Computed values

We ran optB86b-vdW on F1 Ir1 S1 (space group P3m1) and found that its computed direct band gap is 1.912 eV.
When F6 Na3 Zn1 (space group C2/m) is calculated with PET-MAD-S 1.6 (machine-learned potential) (remark: without LO-TO splitting), the ω_max(Γ) is 501 1/cm.
When Sr2Li2CoO2S2 (space group I4/mmm) (+1.5% uniaxial strain along [001]) is calculated with PBEsol, the a-axis lattice constant is 3.802 Å, the lattice constant c is 19.35 Å, the crystal density is 4.086 g/cm^3, the average distance from each atom to its closest neighbor is 2.282 Å, the minimum first-shell distance around O is 1.901 Å and the maximum first-shell bond length around oxygen is 1.901 Å.
We ran r²SCAN on Mg5 O7 Zn2 (space group I4/mmm) (under an applied pressure of 5 GPa) and found that its Tr(κL)/3 at 300 K is 24.36 W m⁻¹ K⁻¹, its in-plane (⊥ c) lattice thermal conductivity at 300 K is 27.71 W m⁻¹ K⁻¹ and its isotopically pure lattice thermal conductivity κ_pure at 300 K, averaged over x, y and z is 25.35 W m⁻¹ K⁻¹.
When Au1 Cl1 Cs1 Rb1 (space group F-43m) is calculated with OFR2, the average electron effective mass is 0.47 m₀.
When Al1 Ga1 P2 (space group Pmn2₁) is calculated with GFN1-xTB (tight binding), the volume per atom is 23.0 Å3/atom.
When Al1 W1 (space group Fd-3m) is calculated with r2SCAN+D3(BJ)-ATM, the E_form is -0.07 eV/atom.
When Sn2CGe (space group P63mc) is calculated with HSE06, the volume per atom is 21.8 Å3/atom.
We ran MACE-MPA-0 (machine-learned potential) on Bi3 Ge2 O10 Sb1 (space group P1) and found that its bulk modulus B0 is 48 GPa.
When cobalt mononitride (CoN) (space group F-43m) (under an applied pressure of 12 GPa) is calculated with HISS (remark: without LO-TO splitting), the ω_max(Γ) is 733 1/cm.
We ran rVV10 on Pt1 S3 Se1 Sn1 (space group Cm) (+1% [001] uniaxial strain) and found that its lowest ω_opt(Γ) (< 0 if imaginary) is 84.73 1/cm.
When Hf3 Mo2 Pd1 (space group P4/mmm) is calculated with PET-MAD-S 1.6 (machine-learned potential) (remark: without LO-TO splitting), the ω_max(Γ) is 201 1/cm.